Computed values

rev-vdW-DF2//r2SCAN+rVV10 run on RuO4 on a Si(100)-(2×1) slab whose dimer atoms each carry one Cl, coverage 0.85 per nm², reacted: split into Ru (on Si) and 4 × O (on Si), 4 Ru-O bonds opened (remark: not checked against measurements; other products may be lower) finished: E_ads for reactive adsorption from the gas phase (negative if exothermic) = -5.99 eV
vdW-DF2 run on HBr on unpassivated, bare Mo(110), coverage 0.89 per nm², reacted: split into Br (on Mo) and H (on Mo), 1 Br-H bond opened (remark: the same calculation in r2SCAN+rVV10 missed its lab check; other products may be lower) finished: E_ads for reactive adsorption from the gas phase (negative if exothermic) = -2.61 eV